Simulation summary

AsCsSe4Sr (#11)
functional: HSE06
calculated minimum direct band gap: 2.06 eV
calculated Eg (with SOC): 2.06 eV

AgCuSnTe4Zn (#82)
functional: HSE06
calculated minimum direct band gap: 0.44 eV
calculated Eg (with SOC): 0.20 eV
calculated direct band gap with SOC: 0.20 eV

indium rhodium fluoride (InRhF6) (#12)
functional: HSE06
calculated minimum direct band gap: 4.06 eV
calculated Eg (with SOC): 3.98 eV

barium copper uranium selenide (Ba2Cu4USe6) (#14)
functional: HSE06
calculated minimum direct band gap: 2.08 eV